Within r²SCAN, the (110) surface of La5P4S (I4/mmm) (11.9 Å film) is found to have a mean distance to the nearest neighbour of 2.935 Å, a distance between the film's outermost nuclei of 9.053 Å and a shortest distance between two atoms of 2.866 Å.
Within r²SCAN, the LaAsS(0 1 0) surface (Pnma) (3.9 Å thick) is found to have a mean distance to the nearest neighbour of 2.684 Å, a distance between the film's outermost nuclei of 3.103 Å and a shortest distance between two atoms of 2.538 Å.